Computed values

| crystal | symmetry | case | measured | functional | result |
|---|---|---|---|---|---|
| ZnTi4N2 | Cmcm | - | - | DFT-r2SCAN | calculated density 5.51 g/cm³; energy above the lowest-energy combination of other phases 16 meV/atom; cohesive energy per atom 5.54 eV/atom; density of states at the Fermi energy 0.34 per eV per atom |
| ZnHgSeS | R3m | - | - | the study of doping limits (r²SCAN, against HSE06's band edges) | n-type doping limit below the conduction band minimum -0.17 eV |
| Al8Mn4Y | I4/mmm | - | - | DFT-r2SCAN | maximum magnetic moment on an individual atom 2.74 Bohr magnetons; spontaneous magnetization 0.00 T; unsigned degree of spin polarisation at E_F 0.00 %; energy of the lowest non-ferromagnetic order relative to the ferromagnetic state -20 meV per magnetic atom |
| InNi2NaTe2 | P63/mmc | - | - | DFT-r2SCAN | net magnetic moment μ 0.00 μB per atom |
| BaSb2O4 | C2 | - | - | r²SCANh | net magnetic moment μ 0.00 μB per atom |
| CuSrSF | P4/nmm | - | - | HSEsol | net magnetic moment μ 0.00 μB per atom |
| Hf2CsP3 | P-3m1 | (0001)-oriented surface | - | r²SCAN+rVV10 | work function Φ 1.50 eV |
| Au2IrBa2 | Cmcm | - | - | DFT-r2SCAN | bulk modulus B 49 GPa |
| HoHI2 | P63/mmc | - | - | r²SCAN+rVV10 | modulus of rigidity (G) 17 GPa; E 42 GPa |
| W7In8Se15S7 | P-3 | - | - | DFT-HSE06 | computed direct band gap 0.73 eV |
| AlAg2Zr3 | P4/mmm | - | - | DFT-r2SCAN | volume per atom 19.5 Å^3/atom |
| SnHgLi2Te4 | I-4 | - | - | DFT-r2SCAN | ε_∞ (r2SCAN) 7.39 |
| OsAsP | P212121 | - | - | DFT-HSE06 | computed direct band gap 1.70 eV; computed electronic band gap E_g with SOC included 1.25 eV |
| 9R-silicon carbide | - | - | SiC (phase not stated): formation enthalpy -15 kcal/mol (298 K) | HSE06+D3 | E_f -0.35 eV/atom |
| Al28MgO42 | P3 | - | - | GW (G0W0 from r²SCAN) | computed E_g 5.81 eV |
| Cu2MnP2 | P-3m1 | (01-11)-oriented surface | - | DFT-r2SCAN | specific surface energy 0.60 J/m^2 |
| MoTi2Te2S4 | P63/mmc | (0001)-oriented surface | - | r²SCAN+rVV10 | specific surface energy 0.18 J/m^2 |
| Si2(CN2)3 | R-3c | - | - | DFT-HSE06 | volume per atom 26.2 Å^3/atom |
| Ag2Te | I4132 | - | - | r²SCAN+rVV10 | net magnetic moment μ 0.00 μB per atom |
| MoNb2Ag2O8F2 | Aem2 | (010)-oriented surface | - | HSE06, with the vacuum from r²SCAN+rVV10 | HSE06 ionization potential 9.34 eV; E_vac − E_CBM (HSE06, most stable face) 6.72 eV |
| InBe31PTe31 | P1 | - | - | DFT-HSE06 | computed E_g 2.57 eV |
| Sn10Sr7As12 | P2/m | - | - | r²SCAN+rVV10 | net magnetic moment μ 0.00 μB per atom |
| SnGaTa | P4/nmm | - | - | DFT-r2SCAN | calculated density 10.59 g/cm³; cohesive energy per atom 4.57 eV/atom; density of states at the Fermi energy 0.641 per eV per atom |
| Co4Mn2TiSb3 | P42/nmc | - | - | DFT-r2SCAN | calculated density 8.23 g/cm³; energy above the lowest-energy combination of other phases 47 meV/atom; cohesive energy per atom 4.04 eV/atom; density of states at the Fermi energy 0.43 per eV per atom |